Crystal, Symmetry, Method, Mean atomic volume [Å3/atom]
rhombohedral MgCd4S5, R3m, mBEEF, 25.1
orthorhombic TaWNb4, Cmmm, OFR2, 17.3
orthorhombic Ti3Mo5, Amm2, HSE06, 15.6
Cu7Ge, Fm-3m, r²SCAN+SOC, 11.9
InGa2, I4/mmm, PBEsol, 20.4
tetragonal GaAlP2, I-42d, MACE-MPA-0 (machine-learned potential), 20.8
tetragonal ZrTaNb2Ge2, P4mm, r²SCAN, 17.8
ZnIn2SnN4, I-4, HISS, 14.1
hexagonal AlHfZn4, P6/mmm, PET-OMAD-S (machine-learned potential), 15.4
trigonal Pt3Ag2, P-3m1, r²SCAN, 15.9
monoclinic CsK2TlF4, Cm, r²SCAN, 22.3
hexagonal AgMgZn4, P-6, rVV10, 16.4